Computed values

Ir3Al in Pm-3m by r²SCAN => density of states N(E) averaged over approximately EF ± 0.4 eV 0.876 states/eV per atom
InGaPAs in Pmm2 by PBE => a 4.111 Å, b 4.138 Å, unit-cell edge length c 5.880 Å
GeSi11 in Cm, neutral Si interstitial (Si_i), simulation box of 36 atoms by AM05 => calculated ε(lowest unoccupied) − ε(highest occupied) 0.000 eV
Cd2TeS in P-4m2 by Stillinger-Weber (force field) => ΔE_mix vs. F-43m CdS and F-43m CdTe 37.15 meV per atom
Ru3Pt in Pmm2, Zn substituting for Pt, 12.5% Zn by r²SCAN => a 2.736 Å, b 4.319 Å, unit-cell edge length c 4.715 Å, avg. dopant–NN distance (12 neighbors) 2.692 Å, volumetric strain based on volume per atom -0.340 %
wurtzite InN in P63mc, Pb substituting for In, 1 in 18 by MACE-MPA-0 (machine-learned potential) => ΔE_sub 1.72 eV
rock-salt TiN in Fm-3m, (001) surface, 10.5 Å film by LDA => density of states N(E) averaged over approximately EF ± 0.2 eV 0.396 states/eV per atom
GeC3Si6 in Cm, neutral Si vacancy defect (Vac_Si) (site 6 of 6), simulation box of 30 atoms by GFN1-xTB (tight binding) => density of states N(E) averaged over approximately EF ± 0.4 eV 0.221 states/eV per atom
alpha-GeTe in R3m, (11-20) surface, 16.9 Å film by PET-MAD-S 1.6 (machine-learned potential) => surface energy γ 0.34 J/m2
Ge2PBr, neutral Br vacancy in a sheet, under +2% of biaxial strain in its plane, 32-atom cell by PBEsol (remark: doubtful) => WF 5.05 eV
MnP-type WP in Pnma by PBEsol => density of states N(E) averaged over approximately EF ± 0.2 eV 0.411 states/eV per atom
CdZnS2 in R3m, (11-20) surface, film thickness 6.0 Å by HSE06@PBE => calculated lowest direct band-gap energy E_dir 2.990 eV
RuPt4, (001) film, roughly 14 Å in thickness, corresponding to a {110} face of the cubic parent by PBEsol+SOC => density of states N(E) averaged over approximately EF ± 0.2 eV 1.250 states/eV per atom
MgZnO2 in Pmc2_1, Ag-on-Mg substitution (Ag_Mg), substituted fraction x = 1/8 by AM05 => net spin magnetisation per cell 0.999 μB, maximum local spin moment 0.306 μB
Al2CTe in R3m, neutral C vacancy defect (Vac_C), simulation box of 28 atoms by r²SCAN => net spin magnetisation per cell 2 μB, maximum local spin moment 0.079 μB
Mg2Ti3O8 in P63mc, neutral Mg vacancy (4-fold site), 26-atom cell by LAK => net spin magnetisation per cell 2 μB, maximum local spin moment 0.584 μB
In3GaAs4 in P-43m, neutral In vacancy defect (Vac_In), simulation box of 32 atoms by PBE (remark: doubtful: the moment doesn't fit the electron count, so bands are partly filled on this k-mesh) => calculated ε(lowest unoccupied) − ε(highest occupied) 0.000 eV
Cu3Au-type Cu3Pt by revPBE => θD^el 285.1 K
GaAlPSb in Pmm2, neutral P-on-Ga antisite defect (P_Ga), vs. pure elements, 32 atoms/cell by PBE (remark: doubtful: it includes the strain energy of another functional's geometry) => formation energy E_f 1.72 eV
chromium phosphide (CrP), (001) film, approximately 9 Å thick, with Sb on the outermost P sites by PBEsol => density of states N(E) averaged over approximately EF ± 0.2 eV 0.821 states/eV per atom, spin polarization near EF 4.30 %, maximum local spin moment 1.959 μB
Ni3O4 spinel by PBEsol => a 8.017 Å
Ti2Se3Te in P3m1, I-on-Se substitution (I_Se) (site 3 of 3), substituted fraction x = 1/12 by rev-vdW-DF2 => ΔE_sub -0.05 eV
CuPt-ordered In2AsSb in R3m, Sn substituting for In (next to 3 As and 1 Sb), 1 in 14 by PBE => density of states N(E) averaged over approximately EF ± 0.4 eV 0.105 states/eV per atom
HfTiSi2O8 in Imm2 by PBEsol => mean Hf–neighbor distance (6 nearest neighbors) 2.040 Å